Simulation summary

Within r2SCAN meta-GGA, a Zn atom (neighbours O at 1.94, 2.00 and 2.02 Å; H at 1.61 Å; nearest metal In at 2.85 Å; 1.61 Å from the defect) at an O vacancy with one H 4.0 Å away (charge -1; as H on metal; the missing O was bonded to 4 Zn; the metals nearest to the vacant site are In at 1.9 Å, Zn at 2.0 Å, Zn at 2.0 Å, Zn at 2.0 Å and In at 3.2 Å) in amorphous In-Zn oxide (In:Zn = 1:5) (remark: not checked against measurements; a learned potential made the glass; it may ionize in a larger cell; metals trap two of the electrons, and in HSE06 such forms are almost never as stable as charge +1; without the cell's charged background, about 0.2 eV higher per unit of positive charge; with the core hole its sign may differ) is found to have a ΔE$_B$(Zn 1s, initial state) with respect to the pristine-film Zn average of 0.24 eV and a defect-induced initial-state shift in the Zn 1s binding energy of the same atom of 0.23 eV.
A Zn atom (bonded to 4 O; 2.49 Å from the defect) at interstitial H (charge +1; as a hydroxyl; nearest metals Zn at 2.4 Å, Zn at 2.4 Å, Zn at 2.5 Å, Zn at 2.5 Å and In at 3.0 Å) in amorphous In-Zn-O with In:Zn = 1:3 was studied in r2SCAN meta-GGA (remark: not checked against measurements; a learned potential made the glass; includes a lasting rearrangement of the glass; without the cell's charged background, about 0.2 eV higher per unit of positive charge; with the core hole its sign may differ), where its ΔE$_B$(Zn 1s, initial state) with respect to the pristine-film Zn average equals -0.26 eV and its defect-induced initial-state shift in the Zn 1s binding energy of the same atom equals 0.12 eV.
A Zn atom (bonded to 5 O; 4.00 Å from the defect) at an O vacancy (charge +2; the missing O was bonded to 1 Ga and 2 Zn; nearest metals Ga at 2.4 Å, Zn at 2.7 Å, Zn at 2.7 Å, Zn at 2.7 Å and Zn at 2.8 Å) in amorphous Ga-Zn-O with Ga:Zn = 1:5 was studied in r2SCAN meta-GGA (remark: not checked against measurements; a learned potential made the glass; without the cell's charged background, about 0.2 eV higher per unit of positive charge; with the core hole its sign may differ), where its ΔE$_B$(Zn 1s, initial state) with respect to the pristine-film Zn average equals 0.14 eV and its defect-induced initial-state shift in the Zn 1s binding energy of the same atom equals 0.09 eV.